SiO2 (amorphous, surface OH: 4.1 nm⁻²), band of the bend of OH bonded to Si (mixed with the Si-O stretch of OH bonded to Si; motion of the slab's own bonds; the 2nd highest in wavenumber of 3 such; one mode per cell) at the reacting site before the step O-H* + SiMe3Cl → O-SiMe3* + HCl, 1.5 nm² cell by rev-vdW-DF2 (remark: not checked against measurements; one small patch, and a learned potential made the glass) => infrared intensity (per cell, field normal to the surface) 8.4 km/mol
clean Si(001)-(2×1) surface, band of the rock of CH3 bonded to Si (mixed with the wag of SiH2 bonded to C and Ge; the lower in wavenumber of 2 such; one mode per cell) at the reacting site after the step SiH3CH3(g) → SiH2CH3* + H* (at neighbouring atoms of two dimers in one row (bare Si and bare Ge)), 2.4 nm² cell by rev-vdW-DF2 (remark: not checked against measurements; the product may have lower forms) => infrared intensity (per cell, field normal to the surface) 88 km/mol